First-principles data

ordered Hf<sub>0.6</sub>Zr<sub>0.4</sub>N [C2/m, monoclinic]
functional: revPBE
density of states within about 0.4 eV of the Fermi level: 0.309 states/eV per atom

ordered Zr<sub>0.5</sub>Ti<sub>0.5</sub>Si (010) [P2<sub>1</sub>/m, monoclinic], 5.5 Å film
functional: GGA-PBEsol
density of states within about 0.2 eV of the Fermi level: 0.541 states/eV per atom

Pt2Si [I4/mmm], (101) surface, 6.6 Å film
functional: rev-vdW-DF2
density of states within about 0.2 eV of the Fermi level: 0.230 states/eV per atom

PbRu<sub>3</sub>O<sub>8</sub> [Cmmm, orthorhombic], neutral O vacancy (next to 1 O, 1 Pb and 2 Ru), 24-atom cell, from the pure elements
functional: GGA-PBE
formation energy: 2.01 eV